[r²SCAN+SOC] Pb2FeTaO6 (P4/mmm), -3.6% biaxial strain in the (110) plane, other dimensions held (remark: not the ground state): magnetization M = 0.47 μB per atom
[GGA-PBEsol] CuAg2NiO4 (No. 10), biaxial ε∥ = +0.5%, (001) plane: magnetization M = 0.09 μB per atom
[HSE] Mn2GeCl6 (C2/m), spins up-down-up-down: magnetization M = 0.00 μB per atom
[r²SCAN50] LaCmBr3Cl3 (No. 174), -1.5% strain applied along the [11-20] axis: magnetization M = 0.88 μB per atom
[MS2] Ag3Ni (No. 129): magnetization M = 0.14 μB per atom
[vdW-DF2] Ni9CrSc2 (No. 123), fixed Sc2CrPt9 cell: magnetization M = 0.13 μB per atom
[r²SCAN] TiFe4Ir (F-43m), spins up-up-down-down: magnetization M = 0.00 μB per atom
[r²SCAN] FeWTa2 (No. 123), AFM, alternating (001) planes: magnetization M = 0.00 μB per atom
[HLE17] CrAsSe (Pca21), spins up-down-up-down: magnetization M = 0.00 μB per atom
[TM] AuFe4Mo (No. 216), biaxial ε∥ = -1%, (001) plane (remark: doubtful): magnetization M = 1.07 μB per atom
[r²SCAN] TaCrMg2N4 (No. 10), -1.5% strain applied along the [100] axis: magnetization M = 0.00 μB per atom
[GGA-PBEsol] Fe3Co2Al3 (R3m), at 9 GPa: magnetization M = 0.40 μB per atom
[GGA-PBEsol] MnSrP (No. 129), P = 4.5 GPa: magnetization M = 0.52 μB per atom
[AM05] TiCo4Ge3 (I4/mmm): magnetization M = 0.28 μB per atom
[DFT-LDA] FeAl (No. 221): magnetization M = 0.32 μB per atom
[r²SCAN] Ti2NbO6 (No. 162): magnetization M = 0.11 μB per atom
[HSE] GdVO4 (I41/amd), +1.5% uniaxial strain along [110], other dimensions held: magnetization M = 1.17 μB per atom
[GGA-PBEsol] Fe2Ni5Mn (No. 139), biaxial ε∥ = -2%, (001) plane: magnetization M = 1.37 μB per atom
[DFT-LDA] Mn2VSi (No. 123): magnetization M = 0.12 μB per atom
[HSE] CoV4Nb (No. 216): magnetization M = 0.49 μB per atom
[HISS] BiAm (No. 166): magnetization M = 0.00 μB per atom
[r²SCAN] W5Mn (No. 65), AFM, alternating (010) planes: magnetization M = 0.00 μB per atom
[WC] SnU (No. 166), +2.4% strain applied along the [0001] axis: magnetization M = 1.02 μB per atom
[GGA-PBEsol] VNb3As4Te4 (No. 5), P = 2 GPa: magnetization M = 0.00 μB per atom